| Compound | Symmetry | Functional | Remark | Result |
|---|---|---|---|---|
| FeIr4B2 | P-3m1 | DFT (r2SCAN) | - | shear modulus of elasticity 107 GPa; E-modulus 287 GPa |
| La₃SmFe₂Ga₂O₁₂ | R32 | DFT (r2SCAN) | 4f moments left out | net spin moment 0.00 μ_B/atom |
| AgCuF3 | Pnma | r2SCAN, with the LDA for the positron | - | lifetime of delocalized positrons in the perfect lattice 145 ps |
| Si₄O₅(PO₄)₂ | P1 | DFT (r2SCAN) | - | volume per atom 14.4 A^3/atom |